LDA predicts that Nb1 Ni3 [P6₃/mmc] has a density of states within about 0.4 eV of the Fermi level of 0.610 states/eV per atom.

r²SCAN gives Co5 Fe2 Ge1 [Pbam] (remark: doubtful: it relaxed to a cell whose proportions differ from the given one's by over 8%) a formation energy of -0.1 eV per atom.

r²SCAN gives α2-trititanium aluminide a lattice constant a of 5.750 Å and a lattice constant c of 4.629 Å. When it is measured, a = 5.782, c = 4.629 Å (α2, D0_19).

PBEsol predicts that a substitutional Ca impurity at the In site in antiperovskite Ti₃InN (1/8 substitution) (remark: doubtful: the moment doesn't fit the electron count, so bands are partly filled on this k-mesh) has a net spin moment of the cell of 1.828 μB and a largest spin moment on one atom of 0.051 μB.

PBEsol predicts that Nb3Te [Pm-3n] has a density of states within about 0.4 eV of the Fermi level of 0.510 states/eV per atom, a shear modulus (Hill average) of 95.70 GPa, a Young's modulus (Hill average) of 244.5 GPa, an elastic constant C11 of 329.8 GPa, an elastic constant C12 of 109.5 GPa and an elastic constant C44 of 87.12 GPa.

r²SCAN gives Pd substituting for Pt (next to 1 Au and 11 Pt) in Pt8Au [I4/mmm] (1 in 24) a substitution energy of -0.1 eV.

rVV10 predicts that a neutral Se antisite on the Te site (site 1 of 4) in Hf1 Se2 Te2 Zr1 [Pm] (24-atom supercell) has a density of states within about 0.4 eV of the Fermi level of 0.218 states/eV per atom.

HSE06 predicts that a film, in (010) orientation, of Mg1 Sc3 Zn1 (thickness ≈ 10 Å, indexed as {001} in the underlying tetragonal cell, Y substituted for the outermost Sc) has a density of states within about 0.2 eV of the Fermi level of 0.617 states/eV per atom.

N12 predicts that a neutral vacancy on the Ga sublattice (site 7 of 7) in As1 Ga7 P3 Sb3 [Cm] (42-atom simulation cell, with respect to the elemental phases) (remark: doubtful: it includes the strain energy of another functional's geometry) has a formation energy of 2.3 eV.

HSE06 predicts that Rh2 Si1 [Pnma] has a density of states within about 0.4 eV of the Fermi level of 0.491 states/eV per atom.

LDA gives the (110) face of Cl6 K1 V1 [F4̄3m] (17.0 Å thick layer) an electron affinity of 6.5 eV.

revPBE0 gives cesium metazirconate (Cs₂ZrO₃) [Cmcm] a calculated widest gap near the Fermi level of 6.088 eV and a calculated gap between filled and empty levels of 6.088 eV.

r²SCAN gives a neutral Cu-on-Si antisite in CaCu6Si2 [P4/mmm] (36-atom cell, from the pure elements) (remark: doubtful) a formation energy of 1.0 eV.

rVV10 gives a sheet of YBr3 [R-3] (4 layers) a cleavage energy of 0.2 J/m².

rVV10 predicts that a sheet of Sb2STe2 [Pm] (1 layer) has a formation energy of -0.1 eV per atom.

HSE06 gives a substitutional Be impurity at the Zn site in hexagonal zinc monosulfide (1/18 substitution) a calculated widest gap near the Fermi level of 3.473 eV and a calculated gap between filled and empty levels of 3.473 eV. In the lab, undoped ZnS (2H, P63mc) shows a band gap of 3.91 eV (2 K, gap at Gamma).

HSE06 predicts that a neutral Ga antisite on the Cr site in Cr1 Ga1 Mg1 S4 [Imma] (28-atom supercell) has a calculated widest gap near the Fermi level of 2.058 eV, a calculated gap between filled and empty levels of 2.058 eV, a net spin moment of the cell of 9 μB and a largest spin moment on one atom of 2.973 μB.

PBEsol gives a neutral vacancy on the In sublattice (site 4 of 5) in As3 Ga1 In5 P3 [Pm] (24-atom simulation cell, with respect to the elemental phases) (remark: doubtful) a formation energy of 3.7 eV.

HSE06@PBE predicts that AlSe [P63mc] has a calculated smallest direct gap of 2.894 eV.

r²SCAN gives Co1 Rh4 [C2/m] (remark: doubtful) a volume of 13 Å³ per atom.

PBEsol predicts that a substitutional Al impurity at the In site (next to 1 P and 3 Sb) in Ga1 In1 P1 Sb1 [Cm] (1/9 substitution) has a substitution energy of -0.4 eV.

PBEsol gives Au1 Ni1 Pd2 [R3̄m] a bulk modulus of 195 GPa.

HSE06 predicts that Cd4 Hg1 S4 Se1 [Cm] has a lattice constant a of 7.280 Å, a lattice constant b of 4.203 Å and a lattice constant c of 17.33 Å.

r²SCAN predicts that a neutral vacancy on the Co sublattice in Co1 P1 Rh1 [P4/nmm] (24-atom supercell) has a density of states within about 0.4 eV of the Fermi level of 0.768 states/eV per atom.